DFT results

Q: What does r2SCAN give for hexagonal SrGaSiH (space group P63mc, #186)?
A: The calculated density is 4.08 g cm⁻³, the signed distance to the hull of all other phases (positive above) is 81 meV/atom and the cohesive energy per atom is 3.34 eV atom⁻¹.